Calculated properties

Crystal  Case  Theory  Remark  Bond strength (BDE, 0 K) [eV]
the gas-phase dissociation WCl5(NEt2) → WCl4(NEt2) + Cl  -  ωB97M-V//ωB97X-D3(BJ)  not checked against measurements  1.92
gas-phase dissociation Hf(NMe2)3(NSi2H6) → Hf(NMe2)2(NSi2H6) + NMe2  -  ωB97M-V//ωB97X-D3(BJ)  not checked against measurements  4.19
gas-phase dissociation Y(allyl)3 → Y(allyl)2 + allyl  -  ωB97M-V//ωB97X-D3(BJ)  not checked against measurements  3.24
gas-phase dissociation Se(OH)(OtBu) → Se(OH) + OtBu  -  ωB97M-V//ωB97X-D3(BJ)  not checked against measurements  2.47
gas-phase dissociation S(NEtMe)2 → S(NEtMe) + NEtMe  -  PBE0-D3(BJ)//ωB97X-D3(BJ)  not checked against measurements  1.91
gas-phase dissociation Cu(acac)(C2Me2) → Cu(C2Me2) + acac  C2Me2: 2-butyne, acac: acetylacetonato  B2GP-PLYP-D3(BJ)//ωB97X-D3(BJ)  not checked against measurements  4.84
gas-phase dissociation AlMe2(OPh) → AlMe2 + OPh  -  CCSD(T)//ωB97X-D3(BJ)  not checked against measurements  4.48
gas-phase dissociation MgCp(SiH3) → MgCp + SiH3  -  B2GP-PLYP-D3(BJ)//ωB97X-D3(BJ)  not checked against measurements  2.58
gas-phase dissociation W(vtms)(CO)4 → W(CO)4 + SiMe3(vinyl)  vtms: vinyltrimethylsilane  ωB97M-V//ωB97X-D3(BJ)  not checked against measurements  2.11
the gas-phase dissociation VHEt3 → VHEt2 + C2H5  -  r2SCAN-D4//ωB97X-D3(BJ)  not checked against measurements  1.80
gas-phase dissociation Pd(NH2)(acac) → Pd(acac) + NH2  acac: acetylacetonato  B2GP-PLYP-D3(BJ)//ωB97X-D3(BJ)  not checked against measurements  2.20
the gas-phase dissociation Ti(vinyl)(NMe2)3 → Ti(NMe2)3 + C2H3  -  r2SCAN-D4//ωB97X-D3(BJ)  not checked against measurements  3.10